| Crystal | System | Method | Remark | Result |
|---|---|---|---|---|
| interstitial H near the interface of nitrided SiO2 on the polar faces of 4H-SiC | 1.2 Å into the amorphous SiO2 from interface 2, the C face, (000-1), of 4H-SiC against nitrided SiO2, bonded to 1 N at charge +1, bonded to 1 C at charge -1 | DFT-HSE06 | one site in one model; the H stays a proton, with its electrons on the stack's own atoms | spin-only total magnetic moment of the supercell, charge state 0 1 μ_B; length of the shortest bond formed by the H atom, with O, charge state 0 0.965 Å; net atomic charge on the H atom from IAO population analysis, charge state 0 0.40 e; largest atomic Hirshfeld spin population, on C, charge state 0 0.59 μ_B |
| V_O–H complex near the a-Al$_{2}$O$_{3}$/a-InGaZnO$_{4}$ interface | 0.4 Å into the amorphous Al2O3 from interface 2 | DFT-HSE06 | one site in one model | spin-only total magnetic moment of the supercell, charge state +1 0.00 μ_B; length of the shortest bond formed by the H atom, with Al, charge state +1 1.655 Å; net atomic charge on the H atom from IAO population analysis, charge state +1 -0.25 e |